First-principles data

r2SCAN+DMFT at 600 K with a fixed double counting gives hexagonal Co2Ge (double counting: fixed, bands: r2scan, kelvin: 600) a magnetic-ion character at the poorer band edge in DMFT, set to 0 if gapless or if a wide band determines the gap of 0.00 %.
r2SCAN+U gives O5 Ti2 Y1 in C2/c a calculated Eg of 1.5 eV.
r2SCAN+rVV10 predicts that Hf1 La1 Se5 Y1 in P2_1/c has a calculated min. direct gap of 1.11 eV.
the RPA on a reaction (on r2SCAN's orbitals) predicts that AlGeSe in P63mc has a ΔE (RPA) for Se(s) loss of 1.95 eV per Se atom.